Simulation summary

When the gas-phase reaction MgBr → Mg + Br is calculated with a collision-limit estimate on r²SCAN-D4//PBE0-D3(BJ) (remark: not checked against measurements), the log10 of the upper limit to the high-pressure-limit rate constant (s⁻¹) at 200 °C is -17.8, the log10 of the upper limit to the high-pressure-limit rate constant (s⁻¹) at 300 °C is -12.3 and the log10 of the upper limit to the high-pressure-limit rate constant (s⁻¹) at 400 °C is -8.4.

When the gas-phase reaction AlMeCl2(NCMe) → AlMeCl2 + MeCN (NCMe: acetonitrile) is calculated with a collision-limit estimate on ωB97M(2)//PBE0-D3(BJ) (remark: not checked against measurements), the log10 of the upper limit to the high-pressure-limit rate constant (s⁻¹) at 200 °C is 6.3, the log10 of the upper limit to the high-pressure-limit rate constant (s⁻¹) at 300 °C is 8.2 and the log10 of the upper limit to the high-pressure-limit rate constant (s⁻¹) at 400 °C is 9.5.

When the gas-phase reaction Ag(mmp) → Ag + mmp (mmp: 1-methoxy-2-methyl-2-propoxo) is calculated with a collision-limit estimate on PBE0-D3(BJ) (remark: not checked against measurements), the log10 of the upper limit to the high-pressure-limit rate constant (s⁻¹) at 200 °C is -3.5, the log10 of the upper limit to the high-pressure-limit rate constant (s⁻¹) at 300 °C is 0.1 and the log10 of the upper limit to the high-pressure-limit rate constant (s⁻¹) at 400 °C is 2.5.

When the gas-phase reaction PtCl2(tmeda) → PtCl2 + tmeda (tmeda: tetramethylethylenediamine) is calculated with a collision-limit estimate on PBE0-D3(BJ) (remark: not checked against measurements; spin-orbit coupling is treated only roughly), the log10 of the upper limit to the high-pressure-limit rate constant (s⁻¹) at 200 °C is -12.9, the log10 of the upper limit to the high-pressure-limit rate constant (s⁻¹) at 300 °C is -7.3 and the log10 of the upper limit to the high-pressure-limit rate constant (s⁻¹) at 400 °C is -3.3.

When the gas-phase reaction Pt(iPr-amd)2 → Pt(iPr-amd) + iPr-amd (iPr-amd: N,N'-diisopropylacetamidinato) is calculated with a collision-limit estimate on ωB97M-V//PBE0-D3(BJ) (remark: not checked against measurements), the log10 of the upper limit to the high-pressure-limit rate constant (s⁻¹) at 200 °C is -26.0, the log10 of the upper limit to the high-pressure-limit rate constant (s⁻¹) at 300 °C is -17.6 and the log10 of the upper limit to the high-pressure-limit rate constant (s⁻¹) at 400 °C is -11.7.

When the gas-phase reaction PMe2(OEt) → PMe2 + OEt is calculated with a collision-limit estimate on ωB97M(2)//PBE0-D3(BJ) (remark: not checked against measurements), the log10 of the upper limit to the high-pressure-limit rate constant (s⁻¹) at 200 °C is -19.7, the log10 of the upper limit to the high-pressure-limit rate constant (s⁻¹) at 300 °C is -12.8 and the log10 of the upper limit to the high-pressure-limit rate constant (s⁻¹) at 400 °C is -8.0.

When the gas-phase reaction Cu(tfac)2 → Cu(tfac) + tfac (tfac: trifluoroacetylacetonato) is calculated with a collision-limit estimate on ωB97M(2)//PBE0-D3(BJ) (remark: not checked against measurements), the log10 of the upper limit to the high-pressure-limit rate constant (s⁻¹) at 200 °C is -9.9, the log10 of the upper limit to the high-pressure-limit rate constant (s⁻¹) at 300 °C is -4.5 and the log10 of the upper limit to the high-pressure-limit rate constant (s⁻¹) at 400 °C is -0.7.

When the gas-phase reaction ScCp2(iPr) → ScCp2 + iPr is calculated with a collision-limit estimate on r²SCAN-D4//PBE0-D3(BJ) (remark: not checked against measurements), the log10 of the upper limit to the high-pressure-limit rate constant (s⁻¹) at 200 °C is -2.3, the log10 of the upper limit to the high-pressure-limit rate constant (s⁻¹) at 300 °C is 1.6 and the log10 of the upper limit to the high-pressure-limit rate constant (s⁻¹) at 400 °C is 4.4.

We ran a collision-limit estimate on ωB97M-V//PBE0-D3(BJ) on the gas-phase reaction SnCl3(NiPr2) → SnCl3 + NiPr2 (remark: not checked against measurements) and found that its log10 of the upper limit to the high-pressure-limit rate constant (s⁻¹) at 200 °C is -7.2, its log10 of the upper limit to the high-pressure-limit rate constant (s⁻¹) at 300 °C is -2.5 and its log10 of the upper limit to the high-pressure-limit rate constant (s⁻¹) at 400 °C is 0.9.

We ran a collision-limit estimate on ωB97M(2)//PBE0-D3(BJ) on the gas-phase reaction WCl2(OH)4 → WCl(OH)4 + Cl (remark: not checked against measurements) and found that its log10 of the upper limit to the high-pressure-limit rate constant (s⁻¹) at 200 °C is -11.8, its log10 of the upper limit to the high-pressure-limit rate constant (s⁻¹) at 300 °C is -6.8 and its log10 of the upper limit to the high-pressure-limit rate constant (s⁻¹) at 400 °C is -3.3.

We ran a collision-limit estimate on CCSD(T)//PBE0-D3(BJ) on the gas-phase reaction SiH2I2 → SiH2I + I (remark: not checked against measurements) and found that its log10 of the upper limit to the high-pressure-limit rate constant (s⁻¹) at 200 °C is -15.9, its log10 of the upper limit to the high-pressure-limit rate constant (s⁻¹) at 300 °C is -10.2 and its log10 of the upper limit to the high-pressure-limit rate constant (s⁻¹) at 400 °C is -6.2.

When the gas-phase reaction TiCl3(OMe) → TiCl3 + OMe is calculated with a collision-limit estimate on CCSD(T)//PBE0-D3(BJ) (remark: not checked against measurements), the log10 of the upper limit to the high-pressure-limit rate constant (s⁻¹) at 200 °C is -26.2, the log10 of the upper limit to the high-pressure-limit rate constant (s⁻¹) at 300 °C is -18.4 and the log10 of the upper limit to the high-pressure-limit rate constant (s⁻¹) at 400 °C is -12.9.